Calculations on the point defect V_Ga (q = 0) (site 2 of 2) in InGa6N7 (space group R3) (28-atom supercell, referenced to the pure elements) with HSE06 (remark: doubtful: it includes the strain energy of another functional's geometry) yield an E_form of 7.68 eV.
Calculations on a neutral Al interstitial in Ga2Al5As7 (space group Imm2) (28-atom cell, from the pure elements) with HSE06 (remark: doubtful: it includes the strain energy of another functional's geometry) yield an E_form of 3.49 eV.
Calculations on the point defect V_Zn (q = 0) (site 1 of 2) in ordered Zr2.5Ti0.5Zn2 (space group P4/mmm) (40-atom supercell, referenced to the pure elements) with vdW-DF (remark: doubtful: it includes the strain energy of another functional's geometry) yield an E_form of 1.30 eV.
With PBEsol, we obtain for the point defect V_Mo (q = 0) in MoCuAl2 (space group P4/mmm) (32-atom supercell, referenced to the pure elements) an E_form of 0.18 eV.
Calculations on the point defect Sn_i (q = 0) in TaSn2S4Se2 (space group P-3m1) (36-atom supercell, referenced to the pure elements) with MS-B86bl (remark: doubtful: it includes the strain energy of another functional's geometry) yield an E_form of 0.90 eV.
Calculations on a neutral H interstitial in La2NiZnO6 (space group C2/m) (40-atom cell, from the pure elements) with r2SCAN yield an E_form of 0.24 eV.
With PBEsol, we obtain for the point defect V_Se (q = 0) (next to 2 Au, 2 Ba and 2 Gd) in BaGdAuSe3 (space group Cmcm) (36-atom supercell, referenced to the pure elements) an E_form of 1.86 eV.
Calculations on the point defect Al_i (q = 0) in ordered In0.5Ga0.125Al0.375N (space group Pm) (32-atom supercell, referenced to the pure elements) with HSE06 (remark: doubtful: it includes the strain energy of another functional's geometry) yield an E_form of 4.21 eV.